Computed values

1. gaseous HfH(vinyl)3, name: hydridotrivinylhafnium: ωB97M-V without VV10//ωB97X-D3(BJ) dipole moment 0.02 D
2. bare (0001) surface of α-Al2O3, ordered monolayer of the carboxylic acid C11H5F17O2 (R-COOH → RCOO* + H*, R = 1H,1H,2H,2H-perfluorodecyl, H* on a surface anion), 3.41 molecules/nm², 2 per cell: optB88-vdW on rev-vdW-DF2 geometries (remark: not checked against measurements; includes a rearrangement of the surface) reaction energy per molecule relative to the uncoated surface and gas-phase molecules (negative = favorable) -3.56 eV
3. the gas-phase dissociative electron attachment e⁻ + ReS2 → ReS + S⁻: PBE0-D3(BJ)//ωB97X-D3(BJ) (remark: not checked against measurements; a ground state's spin is unsure) thermodynamic energy threshold E_thr at 0 K 2.96 eV
4. wurtzite gallium nitride, substitutional Co impurity at the Ga site (CoGa), q = -1, S = 3/2, without phonon–carrier scattering, n_def = 1×10²⁰ cm⁻³: r²SCAN + T-matrix and Boltzmann transport (remark: this method missed its lab check on dopants that give free carriers; the defect's scattering is probably a little low; leaves out scattering by the defect's spin or reorientation) average defect scattering rate of 1 THz phonons from the force-constant difference alone 0.023 ns⁻¹, average defect scattering rate of 1.5 THz phonons from the force-constant difference alone 0.12 ns⁻¹, average defect scattering rate of 2 THz phonons from the force-constant difference alone 0.37 ns⁻¹, average defect scattering rate of 3 THz phonons from the force-constant difference alone 2.3 ns⁻¹, average defect scattering rate of 4 THz phonons from the force-constant difference alone 18 ns⁻¹, average defect scattering rate of 6 THz phonons from the force-constant difference alone 29 ns⁻¹